{"formula": "Cd2 S3 Zn1", "sg": "I4̄m2", "case": "+3% uniaxial strain along [100], other dimensions held", "xc": "DFT (r2SCAN)", "mean electron mass [m_e]": 0.16}
{"formula": "Co1 Mn1 Ni6", "sg": "C2/m", "xc": "MACE-MPA-0 (machine-learned potential)", "remark": "without LO-TO splitting", "top optical phonon [cm-1]": 247}
{"formula": "diaspore-type ScHO₂", "xc": "rev-vdW-DF2", "volume [Å³/atom]": 9.9}
{"formula": "Nb1 O3 Sr1", "sg": "Pm3̄m", "case": "on the lattice of SrTiO3", "xc": "DFT (PBEsol)", "remark": "without LO-TO splitting", "top optical phonon [cm-1]": 773}
{"formula": "Se2 Te2 V1 W1", "sg": "P3m1", "xc": "DFT (PBE)", "remark": "doubtful: it includes the strain energy of another functional's geometry", "energy of formation [eV/atom]": -0.36}
{"formula": "Al4 Mg1 O8 Zn1", "sg": "F4̄3m", "xc": "DFT (PBE)", "lattice constant a [Å]": 8.172, "density [g/cm³]": 3.963, "mean distance to the nearest neighbour [Å]": 1.939, "shortest distance from Al to its first shell of neighbours [Å]": 1.932, "longest distance from Al to its first shell of neighbours [Å]": 1.939}
{"formula": "Al1 Ga6 Sb7", "sg": "Imm2", "xc": "MACE-MPA-0 (machine-learned potential)", "shear modulus (Hill average) [GPa]": 25.47, "Young's modulus (Hill average) [GPa]": 65.28, "Poisson's ratio (Hill average)": 0.281, "Vickers hardness (empirical estimate) [GPa]": 3.847, "longitudinal speed of sound in a polycrystal [km/s]": 4.028, "transverse speed of sound in a polycrystal [km/s]": 2.222}
{"formula": "Al5 W1", "sg": "P6₃22", "case": "+0.8% uniaxial strain along [0001]", "xc": "PET-MAD-S 1.6 (machine-learned potential)", "volume [Å³/atom]": 15.1}
{"formula": "ordered In₀.₅Al₀.₅Sb", "sg": "R3m", "case": "at 4 GPa", "xc": "PW91", "calculated smallest direct gap [eV]": 0.634}
{"formula": "ordered Sr₀.₅Ca₀.₅O", "sg": "P6̄m2", "xc": "DFT (PBE)", "lowest optical phonon at the zone centre (negative if imaginary) [cm⁻¹]": 135.6}
{"formula": "Ga1 Lu2 O6 Y1", "sg": "P6̄m2", "xc": "DFT-LDA", "energy of formation [eV/atom]": -3.42}
{"formula": "Co5 Pd3 Si8", "sg": "Cm", "case": "+2% uniaxial strain along [100]", "xc": "MACE-MPA-0 (machine-learned potential)", "energy relative to the unstrained cell [meV/atom]": 1.568, "uniaxial stress, positive in tension [GPa]": 2.062}
{"formula": "C5 Pb1 Si5 Sn1", "sg": "P3m1", "xc": "MACE-MPA-0 (machine-learned potential)", "shear modulus (Hill average) [GPa]": 38.05, "Young's modulus (Hill average) [GPa]": 100.3, "elastic constant C11 [GPa]": 257.8, "elastic constant C12 [GPa]": 85.17, "elastic constant C13 [GPa]": 22.50, "elastic constant C33 [GPa]": 127.7}
{"formula": "In2 S3", "sg": "R3̄c", "case": "-1.5% biaxial strain in the (11-20) plane", "xc": "DFT (PBEsol)", "calculated smallest direct gap [eV]": 0.779, "experiment": "unstrained In2 S3 (β, tetragonal, spinel type, I41/amd): smallest direct gap = 2.03 eV"}
{"formula": "MgGeO3", "sg": "R32", "xc": "DFT (PBE)", "elastic constant C33 [GPa]": 335.1, "elastic constant C44 [GPa]": 92.66, "Poisson's ratio (Hill average)": 0.263, "longitudinal speed of sound in a polycrystal [km/s]": 7.888, "transverse speed of sound in a polycrystal [km/s]": 4.476, "elastic Debye temperature [K]": 688.0, "experiment": "MgGeO3 (ilmenite structure, R-3): longitudinal speed of sound = 7.97 km/s (polycrystal), transverse speed of sound = 4.21 km/s (polycrystal)"}
{"formula": "As1 Au1 Cl1 Ga1", "sg": "I2₁2₁2₁", "xc": "DFT (PBE)", "bulk modulus [GPa]": 30}